Computed values

MgNbRuGa (F-43m, #216); r²SCAN; volume 15 Å³/atom